Simulation summary

[r2SCAN] orthorhombic Sc₂Se [Pnma] (remark: the magnetic order is undecided): net magnetic moment = 0.09 μB/atom